Crystal; Space group; System; Method; Result
orthorhombic Ir-Al compound IrAl7; Cmmm; -; HSE; density of states within about 0.2 eV of the Fermi level 0.262 states/eV per atom
trigonal Zr-Pd-Pt-Al compound Zr2PdPt3Al2; P3m1; in the Zr2PdNi3Al2 lattice; HSE; density of states within about 0.2 eV of the Fermi level 0.431 states/eV per atom
full-Heusler TiCo2Ge; -; -; SCAN; "density of states within about 0.2 eV of the Fermi level 0.202 states/eV per atom; mean Fermi velocity 4.476 10⁵ m/s; spin polarisation near the Fermi level 99.99 %; largest spin moment on one atom 1.188 μB"
Sr2CuO3; Immm; -; HISS; density of states within about 0.2 eV of the Fermi level 0.083 states/eV per atom